Simulation summary

| crystal | case | method | remark | principal ¹⁰⁷Ag hyperfine value (smallest in size) [MHz] | principal ¹⁰⁷Ag hyperfine value (middle in size) [MHz] | principal ¹⁰⁷Ag hyperfine value (largest in size) [MHz] | core-polarization part of the isotropic ¹⁰⁷Ag hyperfine coupling [MHz] |
|---|---|---|---|---|---|---|---|
| GaN | Ag dopant on a Ga site, charge -1, spin 1/2, about C3v symmetry, nucleus: Ag with 4 N at 2.14 to 2.20 Å, part of the defect, 2.14 Å from the atom with the most spin | HSE06 | transition-metal guests' couplings missed their lab check; the orbital term is left out, and may be large | 28.2 | 116 | 116 | 11.9 |